DFT results

At the PET-OMat-S (machine-learned potential) level, K4MgAsP (space group R3m, no. 160) shows a Voigt–Reuss–Hill shear modulus of 8.15 GPa, an E_Hill of 20.62 GPa, an elastic stiffness coefficient c11 of 26.29 GPa, an elastic stiffness coefficient c12 of 8.65 GPa, an elastic stiffness coefficient c13 of 6.87 GPa and an elastic stiffness coefficient c33 of 34.47 GPa.
At the PBEsol level, Cu2GeS2Te (space group Imm2, no. 44) shows a Voigt–Reuss–Hill shear modulus of 31.31 GPa, an E_Hill of 82.47 GPa, an isotropic Poisson ratio (VRH) of 0.317, a polycrystalline longitudinal elastic wave velocity v_l of 4.700 km/s, a transverse wave speed c_T in a polycrystalline solid of 2.433 km/s and a Debye temperature from elastic constants of 296.4 K.
At the EAM (force field) level, TiW8 (space group I4/mmm, no. 139) shows a Voigt–Reuss–Hill shear modulus of 141.4 GPa, an E_Hill of 362.1 GPa, an elastic stiffness coefficient c11 of 439.8 GPa, an elastic stiffness coefficient c12 of 191.7 GPa, an elastic stiffness coefficient c13 of 186.9 GPa and an elastic stiffness coefficient c33 of 461.4 GPa.
According to PET-OMat-S (machine-learned potential), Ti3Co4Ag (space group R-3m, no. 166) has a Voigt–Reuss–Hill shear modulus of 50.14 GPa, an E_Hill of 136.2 GPa, an elastic stiffness coefficient c11 of 251.2 GPa, an elastic stiffness coefficient c12 of 127.7 GPa, an elastic stiffness coefficient c13 of 113.2 GPa and an elastic stiffness coefficient c33 of 236.3 GPa.